First-principles data

When BaFeNpO5 [C2/c] is calculated with r2SCAN+U, the hole eff. mass (b direction) is 6.3 m₀, the hole eff. mass (19° from bc-plane normal) is 8.3 m₀ and the m_h* (19° from c) is 25 m₀.
We ran r2SCAN meta-GGA on Y6CmO12 [#148] and found that its effective hole mass parallel to the ab plane is 3.6 m₀ and its effective mass of holes in the c direction is 16 m₀.
We ran r2SCAN+rVV10 on BaCaMgTe3 [Cmcm] and found that its effective mass of holes in the c direction is 0.31 m₀, its effective mass of holes in the a direction is 1.3 m₀ and its hole eff. mass (b direction) is 2.8 m₀.
We ran r2SCAN meta-GGA on copper indium zirconium sulfide (CuInZrS3) [#11] and found that its hole eff. mass (b direction) is 0.78 m₀, its hole effective mass along [101] is 1.7 m₀ and its hole mass along an axis tilted 15° from [10−1] is 24 m₀.
When C2H10Cl2N2Pt [#128] is calculated with r2SCAN+rVV10, the effective hole mass parallel to the ab plane is 21 m₀ and the effective mass of holes in the c direction is 0.20 m₀.
We ran r2SCAN meta-GGA on CoCr2Se3S [Cm] and found that its hole eff. mass (b direction) is 0.62 m₀, its hole effective mass at 4° from the c* axis is 0.85 m₀ and its m_h* (4° from a) is 1.8 m₀.
We ran r2SCAN+U on Ni2O5S [#12] and found that its effective mass of holes in the a direction is 1.1 m₀ and its hole eff. mass (b direction) is 3.0 m₀.
We ran r2SCAN meta-GGA on monoclinic Gd2O3 and found that its m_h* (3° from c) is 1.4 m₀, its hole eff. mass (b direction) is 4.5 m₀ and its hole eff. mass (3° from bc-plane normal) is 18 m₀.
When K3S2TaTe2 [#42] is calculated with r2SCAN+rVV10, the hole eff. mass (b direction) is 0.51 m₀, the effective mass of holes in the c direction is 0.76 m₀ and the effective mass of holes in the a direction is 5.9 m₀.
We ran r2SCAN meta-GGA on rubidium copper oxide (RbCuO2) [#63] and found that its effective mass of holes in the c direction is 1.1 m₀, its effective mass of holes in the a direction is 18 m₀ and its hole eff. mass (b direction) is 22 m₀.
When BaBi2S4 [P-6] is calculated with r2SCAN+rVV10, the effective hole mass parallel to the ab plane is 4.3 m₀ and the effective mass of holes in the c direction is 2.0 m₀.
When PrGdH2Br4 [P-6m2] is calculated with r2SCAN+rVV10, the effective hole mass parallel to the ab plane is 2.3 m₀ and the effective mass of holes in the c direction is 2.6 m₀.
When lithium strontium niobium oxide (LiSr3NbO6) [#167] is calculated with r2SCAN meta-GGA, the effective hole mass parallel to the ab plane is 4.5 m₀ and the effective mass of holes in the c direction is 2.2 m₀.
When Co2Fe3Cr(PO4)6 [R3] is calculated with r2SCAN+U, the effective hole mass parallel to the ab plane is 7.0 m₀ and the effective mass of holes in the c direction is 19 m₀.
We ran r2SCAN+rVV10 on cesium magnesium titanium sulfide (Cs2MgTiS4) [#70] and found that its effective mass of holes in the a direction is 1.4 m₀, its hole eff. mass (b direction) is 1.9 m₀ and its effective mass of holes in the c direction is 28 m₀.
When cesium mercury bromide (Cs3Hg2Br7) [#65] is calculated with r2SCAN+rVV10, the effective mass of holes in the c direction is 0.39 m₀, the hole eff. mass (b direction) is 1.9 m₀ and the effective mass of holes in the a direction is 7.0 m₀.
We ran r2SCAN meta-GGA on BBe2F2KO3 [#167] and found that its effective hole mass parallel to the ab plane is 2.2 m₀.
When H6MnO6Sr2 [#14] is calculated with r2SCAN+U, the hole eff. mass (b direction) is 11 m₀ and the effective mass of holes in the a direction is 45 m₀.
When Ba6NPSb2 [#14] is calculated with r2SCAN+rVV10, the effective hole mass along the ab-plane normal is 0.62 m₀, the hole eff. mass (b direction) is 1.1 m₀ and the effective mass of holes in the a direction is 1.4 m₀.
When lutetium bismuth tin oxide (Lu3BiSn4O14) [#166] is calculated with r2SCAN meta-GGA, the effective hole mass parallel to the ab plane is 7.6 m₀ and the effective mass of holes in the c direction is 1.0 m₀.
When C12H18N4O2 [C2/c] is calculated with r2SCAN+rVV10, the effective mass of holes in the c direction is 3.1 m₀.
We ran r2SCAN+rVV10 on TlTeF5 [Pnma] and found that its hole eff. mass (b direction) is 1.9 m₀, its effective mass of holes in the a direction is 3.3 m₀ and its effective mass of holes in the c direction is 3.7 m₀.
We ran r2SCAN+rVV10 on C2H10N2O8P2Zn2 [#15] and found that its hole eff. mass (5° from bc-plane normal) is 1.4 m₀, its m_h* (5° from c) is 27 m₀ and its hole eff. mass (b direction) is 29 m₀.
When potassium sodium indium chloride (K2NaIn3Cl6) [#12] is calculated with r2SCAN+rVV10, the m_h* (13° from c) is 2.4 m₀, the hole eff. mass (b direction) is 3.4 m₀ and the hole eff. mass (13° from bc-plane normal) is 8.4 m₀.